formula  space group  system  theory  result
Sr₁₆Y₇Bi₈MnO₄₈  P-1  -  r2SCANh  average volume per atom 15 Å^3/atom
AlGePo  R-3m  -  DFT-r2SCAN  average volume per atom 31 Å^3/atom
AlZr₆N₄  P6₃/mmc  -  DFT-r2SCAN  crystal density 6.45 g/cm^3; energy relative to competing phases 49 meV atom⁻¹; cohesive energy (E_coh) 6.69 eV/atom; DOS at the Fermi level 0.31 per eV per atom
corundum-type Mg₄Ta₂O₉  -  -  r2SCAN, for its lowest face  surface formation energy per unit area 1.23 J m-2; E_vac − E_VBM for this surface 5.66 eV
NaInCl₄  Pbcn  (111) face  r2SCAN+rVV10  surface energy 0.2 J m-2
TiTa₈  I4/mmm  (101) face  DFT-PBEsol  surface energy 2.7 J m-2
ordered Hg₀.₅Cd₀.₅Te₀.₅Se₀.₅  Cc  -  derived from HSE06, and from the study of doping limits (r2SCAN+rVV10, against HSE06's band edges)  width of the Fermi-level window between the doping limits 1.47 eV
Li₂SrSnO₄  I-42m  -  DFT-HSE06  calculated minimum direct energy gap 4.52 eV